DFT results

crystal	symmetry	system	experiment	functional	remark	result
BiSnCu4	#216	-	-	DFT (PBEsol)	without LO-TO splitting	maximum zone-center phonon frequency (no LO-TO splitting) 238 1/cm
NiIr2	#164	-1% uniaxial strain along [11-20]	-	MACE-MPA-0 (machine-learned potential)	-	volume 13 Å³ per atom
CaGa2As2	R-3m	-	-	r2SCAN meta-GGA	-	elastic stiffness constant C33 114.6 GPa; elastic stiffness constant C44 41.24 GPa; isotropic Poisson ratio (VRH) 0.221; polycrystalline longitudinal elastic wave velocity v_l 5.015 km s⁻¹; speed of sound (shear waves, polycrystal) 3.002 km s⁻¹; elastic-constant Debye temperature T_D 347.9 K
L10 FeNi	-	+1.5% biaxial strain in the (110) plane	-	DFT (PBEsol)	-	softest optical mode frequency at q = 0 (negative if unstable) 198.6 1/cm
BiK3F6	#146	-	-	r2SCAN meta-GGA	-	highest Gamma-point phonon wavenumber of the calculated cell 429.1 1/cm
Hf3SSe2Te3	#156	-4.5% biaxial strain in the (0001) plane	-	HSE06+D3(BJ)	-	mean density of states in a window of roughly ±0.2 eV centred on E_F 0.209 states/eV per atom; strain energy 43.95 meV/atom; mean in-plane stress σ_∥ (positive = tensile) -6.783 GPa
Pt3Ir6ZrHf2	#12	-1.5% biaxial strain in the (001) plane	-	r2SCAN meta-GGA	without LO-TO splitting	maximum zone-center phonon frequency (no LO-TO splitting) 229 1/cm
Ga5PAsSb3	#160	+1% uniaxial strain along [11-20]	-	r2SCAN meta-GGA	-	strain energy 0.626 meV/atom; uniaxial normal stress (compression negative) 0.829 GPa
AlInGa2S4Se2	P1	+2.4% uniaxial strain along [010], other dimensions held	-	DD-RSH-CAM	-	calculated band gap E_g 2.1 eV
RhNaCl6	#148	-	-	rMS-RPBEl	-	volume 28 Å³ per atom
Ga3P2As	#119	-	-	DFT-LDA	-	volume 21 Å³ per atom
InZr2As	#8	-	-	DFT (PBEsol)	-	volume 22 Å³ per atom
Hg3CdS4	#160	at 0.5 GPa	-	HSE06 hybrid DFT	-	calculated min. direct gap 0.723 eV
Nb2TaZrGe2	#99	-	-	DFT (PBEsol)	-	mean density of states in a window of roughly ±0.2 eV centred on E_F 0.416 states/eV per atom; elastic stiffness constant C11 212.6 GPa; elastic stiffness constant C12 214.2 GPa; elastic stiffness constant C13 95.58 GPa; elastic stiffness constant C33 359.6 GPa; elastic stiffness constant C44 54.20 GPa
ScPtAl	P-62m	-	-	BEEF-vdW	-	mean density of states in a window of roughly ±0.2 eV centred on E_F 0.719 states/eV per atom
ZnPd5Se	#123	-	-	r²SCAN+D3(BJ)-ATM	-	mean density of states in a window of roughly ±0.2 eV centred on E_F 0.275 states/eV per atom
Ag2LiSbS4	#82	+1% uniaxial strain along [110]	-	r2SCAN meta-GGA	-	softest optical mode frequency at q = 0 (negative if unstable) 27.12 1/cm
GaPtTiLi	#216	-	-	DFT-LDA	-	calculated min. direct gap 1.495 eV
PbGe3	#122	on the lattice of SnGe3	-	HSE06 hybrid DFT	-	calculated band gap E_g 0.0 eV
In4TeSe2S	Cm	-1.5% biaxial strain in the (100) plane	-	DFT-LDA	-	volume 28 Å³ per atom
FrCs2I3Br6	C2/m	-	-	DFT (PBEsol)	-	softest optical mode frequency at q = 0 (negative if unstable) 24.08 1/cm; orientationally averaged electronic relative permittivity ε_r,∞ 3.982; static refractive index n(0) averaged over directions 1.995
AlGa3P3N	#6	-	-	HSE06 hybrid DFT	-	theoretical density 4.047 g/cm^3; avg. NN distance r_NN 2.161 Å; lattice constant a 6.037 Å; length of lattice vector b 3.648 Å; c-axis lattice parameter 6.393 Å; angle between the a and c axes of the conventional cell 90.54 deg
KGeP	P3m1	-	-	MS2	-	effective mass of electrons 0.29 m_0
HfIrCuAl	F-43m	-	-	DFT (PBEsol)	-	calculated band gap E_g 0.0 eV
Ir3Ru3Cr2	#69	-	-	DFT (PBEsol)	-	volume 13 Å³ per atom
Pd8TeS	#81	-	-	HSE06 hybrid DFT	-	mean density of states in a window of roughly ±0.2 eV centred on E_F 0.339 states/eV per atom
Zn2GeSiSb4	I-4	-	-	DFT (PBEsol)	-	elastic stiffness constant C44 39.41 GPa; isotropic Poisson ratio (VRH) 0.264; polycrystalline longitudinal elastic wave velocity v_l 4.194 km s⁻¹; speed of sound (shear waves, polycrystal) 2.374 km s⁻¹; elastic-constant Debye temperature T_D 260.3 K
GaAuZr	#216	-	-	DFT (PBEsol)	-	volume 20 Å³ per atom
ZrMg2S3O	#8	-	-	optPBE-vdW	-	enthalpy of formation -1.9 eV/atom
cadmium germanium phosphide (CdGeP2)	#115	on the lattice of ZnGeP2	unstrained CdGeP2 (I-42d): band gap 1.8 eV (0 K)	HSE06 hybrid DFT	-	calculated min. direct gap 0.768 eV
PtZn3	P4/mmm	-	-	r2SCAN meta-GGA	-	basal-plane ρλ 10.54 10⁻¹⁶ Ω m²; c-axis resistivity scaling figure of merit (ρ_0λ) 7.927 10⁻¹⁶ Ω m²
VSeTe	#156	-	-	PBEsol+DMFT	-	largest long-lived d-shell local moment in the paramagnetic state 0.993 μ_B; largest equal-time local magnetic moment of any d shell 2.090 μ_B; mass enhancement m*/m 1.999